Task: estimate the r²SCAN result for thorium rhenium silicide (ThRe2Si2) [Imma].
Answer: ρ 12.24 g/cm3, E_hull (compound itself excluded from the hull) -16 meV per atom, cohesive energy per atom 6.68 eV atom⁻¹ and total density of states (TDOS) at E_F 0.39 per eV per atom

Q: What does r²SCAN give for ZrGe [Cmcm]?
A: The ρ is 7.25 g/cm3, the E_hull (compound itself excluded from the hull) is 12 meV per atom, the cohesive energy per atom is 5.65 eV atom⁻¹ and the total density of states (TDOS) at E_F is 0.29 per eV per atom.

Task: estimate the r²SCAN result for the Ti-Ni-Pt compound Ti2Ni3Pt3 [P6_3/mmc].
Answer: ρ 13.24 g/cm3, cohesive energy per atom 5.74 eV atom⁻¹ and total density of states (TDOS) at E_F 0.091 per eV per atom

Q: What does PBE give for calcium chromium carbide (CaCrC2) [P6_3/mmc]?
A: The ρ is 4.05 g/cm3, the E_hull (compound itself excluded from the hull) is 60 meV per atom, the cohesive energy per atom is 5.44 eV atom⁻¹ and the total density of states (TDOS) at E_F is 0.24 per eV per atom.

As measured, RhAsTe (pyrite-type derivative) has a density of 8.66 g/cm³ (298 K, X-ray density).
Q: What does r²SCAN give for RhAsTe [P2_13]?
A: The ρ is 8.50 g/cm3, the E_hull (compound itself excluded from the hull) is 8 meV per atom and the cohesive energy per atom is 4.08 eV atom⁻¹.

When YAs (Fm-3m) is measured, the density is 5.59 g/cm³ (cubic) and the cohesive energy is 1043 kJ/mol, or 5.405 eV per atom (heats of formation).
Task: estimate the r²SCAN result for B1 yttrium monoarsenide.
Answer: ρ 5.51 g/cm3, E_hull (compound itself excluded from the hull) -292 meV per atom, cohesive energy per atom 5.31 eV atom⁻¹ and total density of states (TDOS) at E_F 0.08 per eV per atom

Task: estimate the r²SCAN result for strontium aluminum silicide (SrAlSi) [P6_3/mmc].
Answer: ρ 3.16 g/cm3, E_hull (compound itself excluded from the hull) 9 meV per atom, cohesive energy per atom 3.81 eV atom⁻¹ and total density of states (TDOS) at E_F 0.38 per eV per atom

Q: What does r²SCAN give for silver plumbite [C2/c]?
A: The ρ is 8.53 g/cm3, the E_hull (compound itself excluded from the hull) is -15 meV per atom and the cohesive energy per atom is 3.47 eV atom⁻¹.

Q: What does r²SCAN give for the Li-Ir-Al compound Li3IrAl2 [R3m]?
A: The ρ is 4.62 g/cm3, the E_hull (compound itself excluded from the hull) is 57 meV per atom, the cohesive energy per atom is 3.64 eV atom⁻¹ and the total density of states (TDOS) at E_F is 0.28 per eV per atom.

When MgSe (phase not stated) is measured, the density is 4.268 g/cm³ and the cohesive energy is 662 kJ/mol (heats of formation).
Q: What does r²SCAN+rVV10 give for B4 magnesium selenide?
A: The ρ is 3.29 g/cm3, the E_hull (compound itself excluded from the hull) is 19 meV per atom and the cohesive energy per atom is 3.71 eV atom⁻¹.

Q: What does PBE give for AuSiAs [P2_13]?
A: The ρ is 8.73 g/cm3, the E_hull (compound itself excluded from the hull) is 92 meV per atom, the cohesive energy per atom is 3.55 eV atom⁻¹ and the total density of states (TDOS) at E_F is 0.13 per eV per atom.

Q: What does PBEsol give for calcium hafnium nitride (CaHf2N3) [P6_3/mmc]?
A: The ρ is 9.93 g/cm3 and the total density of states (TDOS) at E_F is 0.19 per eV per atom.

In the lab, ScCl3 (D0_5 type, R-3) shows a density of 2.39 g/cm³.
Q: What does r²SCAN give for scandium(III) chloride [Immm]?
A: The ρ is 2.40 g/cm3 and the E_hull (compound itself excluded from the hull) is 48 meV per atom.

Task: estimate the r²SCAN result for YBi2O4Cl [P4/mmm].
Answer: ρ 7.52 g/cm3 and cohesive energy per atom 4.90 eV atom⁻¹

Q: What does r²SCAN+rVV10 give for barium tetrafluoroborate [C2/m]?
A: The ρ is 3.83 g/cm3, the E_hull (compound itself excluded from the hull) is -91 meV per atom and the cohesive energy per atom is 5.53 eV atom⁻¹.

Q: What does r²SCAN+rVV10 give for BaZnO2 [P3121]?
A: The ρ is 5.88 g/cm3, the E_hull (compound itself excluded from the hull) is 7 meV per atom and the cohesive energy per atom is 4.71 eV atom⁻¹.

Task: estimate the r²SCAN result for KCu4Te4Se [Immm].
Answer: ρ 5.45 g/cm3, E_hull (compound itself excluded from the hull) 28 meV per atom, cohesive energy per atom 3.10 eV atom⁻¹ and total density of states (TDOS) at E_F 0.33 per eV per atom

Task: estimate the r²SCAN result for magnesium iridium hydride (MgIrH3) [P-3m1].
Answer: ρ 7.68 g/cm3, cohesive energy per atom 3.29 eV atom⁻¹ and total density of states (TDOS) at E_F 0.267 per eV per atom

Q: What does r²SCAN give for magnesium zirconium germanide (MgZrGe) [Pnma]?
A: The ρ is 5.50 g/cm3, the E_hull (compound itself excluded from the hull) is 59 meV per atom, the cohesive energy per atom is 4.32 eV atom⁻¹ and the total density of states (TDOS) at E_F is 0.36 per eV per atom.

Task: estimate the PBEsol result for magnesium zirconium sulfide (MgZr2S4) [P2/m].
Answer: ρ 4.10 g/cm3 and total density of states (TDOS) at E_F 0.38 per eV per atom

Task: estimate the r²SCAN result for scandium rhenium carbide (Sc2Re2C3) [C2/m].
Answer: ρ 9.37 g/cm3, E_hull (compound itself excluded from the hull) 1 meV per atom, cohesive energy per atom 7.07 eV atom⁻¹ and total density of states (TDOS) at E_F 0.32 per eV per atom

Q: What does r²SCAN+rVV10 give for cesium sodium titanium telluride (Cs2Na2TiTe4) [P4_2/mcm]?
A: The ρ is 3.91 g/cm3, the E_hull (compound itself excluded from the hull) is 16 meV per atom and the cohesive energy per atom is 3.20 eV atom⁻¹.

Measurements on Ba2PbO4 (I4/mmm) find a density of 7.34 g/cm³ (tetragonal).
Q: What does r²SCAN+rVV10 give for Ruddlesden-Popper barium orthoplumbate [I4/mmm]?
A: The ρ is 7.39 g/cm3, the E_hull (compound itself excluded from the hull) is -21 meV per atom and the cohesive energy per atom is 5.00 eV atom⁻¹.

Task: estimate the rev-vdW-DF2 result for Cd2OF2 [Cc].
Answer: ρ 6.18 g/cm3 and E_hull (compound itself excluded from the hull) 53 meV per atom

Q: What does PBEsol give for KAg2Sb [P21/m]?
A: The ρ is 5.93 g/cm3 and the total density of states (TDOS) at E_F is 0.31 per eV per atom.

Q: What does r²SCAN give for Y2AlSi2 [P4/mbm]?
A: The ρ is 4.28 g/cm3, the E_hull (compound itself excluded from the hull) is 9 meV per atom, the cohesive energy per atom is 5.00 eV atom⁻¹ and the total density of states (TDOS) at E_F is 0.28 per eV per atom.

Q: What does r²SCAN+rVV10 give for HgZrTe [P4/nmm]?
A: The ρ is 9.87 g/cm3, the E_hull (compound itself excluded from the hull) is 145 meV per atom, the cohesive energy per atom is 3.65 eV atom⁻¹ and the total density of states (TDOS) at E_F is 0.78 per eV per atom.

Experimentally, TlBiTe2 (R-3m) has a density of 8.06 g/cm³ (rhombohedral, experimental density).
Q: What does vdW-DF-cx give for thallium bismuth ditelluride [R-3m]?
A: The ρ is 8.12 g/cm3 and the E_hull (compound itself excluded from the hull) is -32 meV per atom.

Q: What does r²SCAN give for the In-Bi compound In2Bi [Imma]?
A: The ρ is 8.10 g/cm3, the E_hull (compound itself excluded from the hull) is 104 meV per atom, the cohesive energy per atom is 2.31 eV atom⁻¹ and the total density of states (TDOS) at E_F is 0.38 per eV per atom.

Task: estimate the r²SCAN+U result for lithium chromium fluoride (Li9Cr2F15) [P-1].
Answer: ρ 3.07 g/cm3 and E_hull (compound itself excluded from the hull) 21 meV per atom

Task: estimate the r²SCAN result for calcium zirconium titanium oxide (Ca3Zr2TiO9) [P2_1/c].
Answer: ρ 4.45 g/cm3, E_hull (compound itself excluded from the hull) 13 meV per atom and cohesive energy per atom 6.72 eV atom⁻¹

In experiments on BiSeBr (Pnma), the density is 6.94 g/cm³ (298 K, X-ray).
Q: What does r²SCAN+D4 give for BiSeBr [Pnma]?
A: The ρ is 6.71 g/cm3 and the E_hull (compound itself excluded from the hull) is -21 meV per atom.